Na3Au (space group Fm-3m)
functional: r²SCAN
formation energy: -0.2 eV atom⁻¹